We ran DFT-r2SCAN on Ba3Y2O5Br2 in I4/mmm, no. 139 and found that its conduction-band effective mass parallel to the ab plane is 0.51 mₑ and its electron effective mass m_e* along the c direction is 1.2 mₑ. We ran DFT-r2SCAN on VRh2Cu in Pmmn, no. 59 and found that its density of states at the Fermi level is 0.52 per eV per atom. When CsCu2MoBr8 in C2/m, no. 12 is calculated with r2SCAN+U+rVV10, the density of states at the Fermi level is 0.25 per eV per atom. We ran r2SCAN+rVV10 on GaUBr6 in C2/m, no. 12 and found that its largest on-site spin moment (sphere-integrated) is 1.29 Bohr magnetons. We ran DFT-r2SCAN on Sr2Pt4Ge3As in P-4m2, no. 115 and found that its spectral width of the hyperbolic regime is 0.00 eV and its absorptive part ε_2 of the interband dielectric function averaged from 800 to 2500 nm is 35. When LiMn2P3O10 in P21/m is calculated with r2SCAN+U, the Mn quadrupolar coupling magnitude is 18.4 MHz and the highest ν_NQR(Mn) is 5.15 MHz. When Ta4C2N in R-3m is calculated with DFT-r2SCAN, the ε_1 at 633 nm is 4.9 and the imaginary part of the dielectric function at 633 nm is 22. We ran DFT-r2SCAN on Ti5WIn2 in I4/mmm, no. 139 and found that its Fermi-level DOS projected onto Ti 3d orbitals (per eV per Ti atom) is 0.70, its Fermi-level DOS projected onto W 5d orbitals (per eV per W atom) is 0.20, its Fermi-level DOS projected onto In 5s orbitals (per eV per In atom) is 0.008 and its Fermi-level DOS projected onto In 5p orbitals (per eV per In atom) is 0.21. We ran DFT-r2SCAN on Ni3PtGa4 in R3, no. 146 and found that its wavelength of the dip in R(λ) is 700 nm and its dip reflectivity R_dip is 50 %. When BaPd(PO4)2 in C2/m, no. 12 is calculated with DFT-r2SCAN, the shear modulus of elasticity is 41.3 GPa, the elastic modulus (E) is 104 GPa, the Poisson ratio (ν) is 0.26, the calculated density is 4.47 g/cc, the bulk modulus under hydrostatic loading is 63.6 GPa and the universal anisotropic index is 0.90. When KPt3O6 in Cmmm, no. 65 is calculated with DFT-HSE06, the magnitude of the largest O magnetic moment within atomic spheres is 0.24 Bohr magnetons and the magnitude of the largest Pt magnetic moment within atomic spheres is 0.12 Bohr magnetons. When SrMg2Au in Cmcm, no. 63 is calculated with DFT-r2SCAN, the C44 is 17.3 GPa, the C55 is 34.6 GPa and the C66 is 24.6 GPa. We ran DFT-r2SCAN on Na2Ti3O7 in P21/m and found that its shear modulus of elasticity is 46.4 GPa, its elastic modulus (E) is 121 GPa, its Poisson ratio (ν) is 0.31, its calculated density is 3.46 g/cc, its bulk modulus under hydrostatic loading is 101 GPa and its universal anisotropic index is 0.69. In experiments on it, the density is 3.425 g/cm³ (298 K). We ran DFT-r2SCAN on W3Cr in Fm-3m, no. 225 and found that its calculated band gap is 0.00 eV. We ran r2SCAN+rVV10 on La10NiSb5 in Pmc21, no. 26 and found that its magnetization is 0.054 T and its spin polarisation at the Fermi level is -2 %. We ran DFT-r2SCAN on the 121Sb Mössbauer parameters of V2FeRuSb2 in Pm, no. 6 and found that its average Mössbauer isomer shift (IS) referenced to InSb is 2.90 mm/s.